Calculated properties

(101) face of alpha-cristobalite (SiO₂) bearing 4.9 silicon-bonded CH₃ groups per square nanometer, reacted NF3 (split into CH3F2N (with CH3 from the slab, with no bond to the surface) and F (on Si)), adsorption density 0.61 nm⁻²; r2SCAN on r2SCAN+rVV10 geometries (remark: other products may be lower); change in vacuum level on adsorption (after minus before): 0.23 eV
hydroxylated (1̄11) face of monoclinic-phase HfO₂ bearing 2.3 terminal and 2.3 bridging OH groups per square nanometer, intact adsorbed InMe3, adsorption density 0.76 nm⁻²; r2SCAN on r2SCAN+rVV10 geometries; change in vacuum level on adsorption (after minus before): -0.23 eV
hydroxylated α-Al₂O₃(0001) surface with 15.3 bridging OH groups per nm², intact adsorbed SiH2, adsorption density 0.73 nm⁻²; r2SCAN on r2SCAN+rVV10 geometries; change in vacuum level on adsorption (after minus before): 0.74 eV